First-principles data

| Crystal | Space group | Method | Largest harvesting figure e31,f²/ε [GPa] | Hydrostatic piezoelectric coefficient [pC/N] | Largest piezoelectric shear coefficient [pC/N] | Largest coupling of a shear thickness vibration [%] |
|---|---|---|---|---|---|---|
| RbH | P63/mmc | a symmetry test for piezoelectricity | 0.0 | 0.0 | 0.0 | 0.0 |
| orthorhombic sodium trichlorostannate | Pnma, orthorhombic | a symmetry test for piezoelectricity | 0.0 | 0.0 | 0.0 | 0.0 |